formula & space group & system & measured & method & remark & mean electron effective mass [electron masses] \\
\hline
Mg$_2$ZnO$_3$ & P3m1, trigonal & -0.8% (0001) biaxial strain & - & DFT-PBEsol & - & 0.29 \\
InAlSb$_2$ & P$\bar{4}$m2, tetragonal & uniaxial strain ∥ [100]: +1% & - & DFT-PBEsol & - & 0.04 \\
cubic lanthanum aluminium oxide & - & +1.6% (001) biaxial strain & - & DFT-PBE & - & 0.55 \\
PbSrHf$_2$O$_6$ & Fm$\bar{3}$m, cubic & - & - & DFT-PBEsol & - & 0.36 \\
InGaAlP3 & P3m1 & +3.6% shear strain between [1-100] and [0001] & - & DFT (LDA) & - & 0.11 \\
HfZr$_2$TiO$_8$ & P$\bar{4}$2m, tetragonal & +1.5% (001) biaxial strain & - & SCAN & - & 2.20 \\
cubic barium metatitanate & Pm$\bar{3}$m, cubic & at 3 GPa & BaTiO3 (phase not stated) at ambient pressure: electron mass 10 m_e (smallest effective mass, slightly oxygen-deficient) & DFT-PBEsol & - & 0.55 \\
caesium magnesium bromide & P6$_3$/mmc, hexagonal & at the lattice parameters of CsCdBr$_3$ & - & DFT-PBEsol & - & 0.31 \\
Ba$_3$TiO$_5$ & I4/mcm, tetragonal & - & - & GLLB-SC & - & 1.34 \\
CdZnSSe & P3m1, trigonal & - & - & rSCAN & - & 0.14 \\
CuScW$_2$O$_8$ & P2, monoclinic & - & - & DFT-PBEsol & doubtful & 2.36 \\
T2-MgAl$_2$C$_2$ & P$\bar{3}$m1, trigonal & - & - & GLLB-SC & - & 0.39 \\
Ge$_3$Si$_3$N$_8$ & R3, rhombohedral & -3.6% strain along [0001], no Poisson relaxation & - & DFT-PBEsol & - & 0.45 \\
InGaAl3P5 & Imm2 & on the lattice of InGaAl3As5 & - & revPBE+D3(BJ) & - & 0.12 \\
B$_3$AlP$_4$ & Cm, monoclinic & - & - & r²SCAN+D3(BJ) & - & 0.35 \\
germanium(II) selenide & - & sheet, biaxial strain ε$_∥$ = +0.75% & - & DFT-PBE & - & 0.21 \\